{"formula": "Pb2Y2O7", "sg": "#227", "xc": "HSE", "magnetic moment [μB/atom]": 0.00}
{"formula": "TlZn8Co15S32", "sg": "#166", "xc": "r²SCAN", "magnetic moment [μB/atom]": 0.00}
{"formula": "RhAu2Hg2Cd3", "sg": "#12", "xc": "GGA-PBEsol", "magnetic moment [μB/atom]": 0.00}
{"formula": "Ti2Nb2Re2HgBi", "sg": "#63", "xc": "r²SCAN", "magnetic moment [μB/atom]": 0.00}
{"formula": "bismuth magnesium titanate (Bi2MgTiO6)", "sg": "#146", "xc": "r²SCAN", "magnetic moment [μB/atom]": 0.00}
{"formula": "ZnO2", "sg": "Pa-3", "xc": "GGA-PBEsol", "magnetic moment [μB/atom]": 0.00}
{"formula": "K2FeAlO4", "sg": "#20", "xc": "r²SCAN+U", "magnetic moment [μB/atom]": 0.00}
{"formula": "Li3Mg2Zn7In3Se2S13", "sg": "#1", "xc": "r²SCAN", "magnetic moment [μB/atom]": 0.00}